DFT results

DFT (LDA) gives B82-AlZr2 a volume of 19.5 Å³ per atom.

DFT-HSE06 predicts that orthorhombic scandium indium nitride (Sc2InN3) in Immm (at 10 GPa) has a volume of 11.3 Å³ per atom.

DFT-PBEsol gives monoclinic Ga2Na2OSe3 in C2 a volume of 22.1 Å³ per atom.

DFT (LDA) predicts that trigonal VMoS2Se2 in P3m1 (at 1 GPa) has a volume of 17.4 Å³ per atom.